First-principles data

Crystal  Symmetry  Case  Method  Remark  Result
HfTiAsP  P-3m1  (11-20) slab, 5.4 Å film  HSE06  doubtful: it includes the strain energy of another functional's geometry  surface energy 1.7 J/m2
InCoF6  R-3  -  LDA+U  doubtful: the cells may differ in a second way, such as a distortion that only some of them made, so their differences needn't come from the stated change  density of states within about 0.4 eV of the Fermi level 0.343 states/eV per atom
Ta2W4Mo  Cm  (010) slab, 9.0 Å film  HSE06  -  theoretical band gap 0.0 eV
RhCu2In  P4/mmm  Ge substituting for In, 1 in 8  PBEsol  -  density of states within about 0.4 eV of the Fermi level 0.287 states/eV per atom
Ti3FeAl3Si2  P31m  -  r2SCAN  -  density of states within about 0.4 eV of the Fermi level 0.692 states/eV per atom
Cu2GeS3  Imm2  Bi-for-Ge substitution, 1 in 5  HSE06  -  density of states within about 0.4 eV of the Fermi level 0.235 states/eV per atom
Cd2InSbO6  R3  neutral H interstitial defect, 30-atom cell  r2SCAN  -  largest shift of a host atom 0.756 Å
Pb2CdS3  Cmcm  (001) slab, 11.7 Å film  PBEsol  -  surface energy 0.2 J/m2